According to PBE0@PBE, SnGe7Se8 (Cm) (+2.4% biaxial strain in the (001) plane, other dimensions held) (remark: doubtful: the k-points may have missed a band edge, or a crossing of bands) has a calculated band gap of 2.30 eV.